Compound	Symmetry	Functional	Volume [Å³ per atom]
InSbTe<sub>2</sub>	Fd-3m, #227	r²SCAN	32.1